Computed values

compound, space group, case, theory, remark, result
K2Mg(CO3)2·4H2O, P21/c, "(10-2) surface, ending in H over K, from the bulk band edges", r2SCAN+rVV10, -, electron affinity -0.12 eV
AgNiF5, C2/c, "(010) surface, ending in half a plane of F over 3 F, from the bulk band edges", r2SCAN+U, -, electron affinity 8.37 eV
m-hafnium oxide, -, oxygen-site sulfur complexed with hafnium-site indium (SO–InHf), PBE0, a level of In_Hf–S_O may be missing, transition level above valence band (+3/+1) 2.21 eV; transition level above valence band (+1/-1) 2.56 eV
Fe7Al, I4/mmm, dilute-limit Mn incorporation, DFT-r2SCAN, it replaces Fe, heat of solution at saturation 0.27 eV; change of volume 1.7 Å³ per solute atom; solute moment 3.2 μB
Ag2In2TeS3, C2, "(20-1) surface, ending in Ag over S, from the bulk band edges", r2SCAN+rVV10, -, electron affinity 4.95 eV
Ti2FeNiSb2(10-11) slab, R3m, "top layer Ti, then Sb and Fe, from the bulk band edges", DFT-r2SCAN, -, ionization potential 3.73 eV
SiTeS(100) slab, P21/c, "top layer Te, then S, from the bulk band edges", DFT-HSE06, -, electron affinity 3.37 eV
ordered Ga0.5Al1.5O3(10-14) slab, R-3, "top layer 4 O, then GaAl3", DFT-r2SCAN, -, surface energy 1.82 J/m²
ceria (CeO2), -, chromium interstitial defect (Cr_{i}), DFT-HSE06, -, emission width at 300 K (electron capture at charge +4) 0.63 eV
chalcopyrite silver aluminum sulfide, -, -, r2SCAN with HSE06 band edges, -, p type limit above valence band -0.07 eV; n type limit below conduction band 1.13 eV
MgHg3Te4, P-43m, Li on Mg's site, DFT-HSE06, -, transition level above valence band (+1/0) 0.00 eV; transition level below conduction band (+1/0) 0.76 eV; transition level above valence band (0/-1) 0.03 eV; transition level below conduction band (0/-1) 0.74 eV
Sc3Zr2Co2, C2/m, "(20-1) surface, ending in Zr over Sc", DFT-r2SCAN, -, surface energy 1.59 J/m²
ordered ZnSe0.875S0.125, F-43m, "sulfur on the zinc site (SZn), 16e position (0.62, 0.62, 0.62), grown under conditions most conducive to this defect", r2SCAN with HSE06 band edges, further charges may be stable, formation energy with Fermi level in mid gap 2.29 eV
nickel metaphosphate (NiP2O6), C2/c, "(110) surface plane, top layer Ni, then a half-occupied layer of Ni and O, from the bulk band edges", DFT-HSE06, -, electron affinity 2.29 eV
SrCaSi, Pnma, silicon-site nitrogen (NSi), DFT-HSE06, -, transition level above valence band (+1/0) 0.72 eV; transition level below conduction band (+1/0) 0.14 eV
α-barium pentafluoroaluminate, -, "neutral missing barium atom (VBa), barium chemical potential at its upper limit", DFT-r2SCAN, -, unrelaxed formation energy 16.01 eV; change of net moment 2 μB